DFT results

| crystal | symmetry | system | theory | remark | surface formation energy [J m⁻²] |
|---|---|---|---|---|---|
| WSTe | F-43m, #216 | (001) face, 5.1 Å film | r2SCAN+SOC | doubtful: it includes the strain energy of another functional's geometry | 0.50 |
| AuSn3Sb | P2_1/c, #14 | (010) face, 4.5 Å film | r²SCAN | - | 0.34 |
| CaPtH4 | Immm, #71 | (100) face, 11.6 Å film | r2SCAN+rVV10+SOC | - | 0.76 |
| Fe5Ga | C2/m, #12 | (010) face, 8.0 Å film | MACE-MPA-0 (machine-learned potential) | - | 2.13 |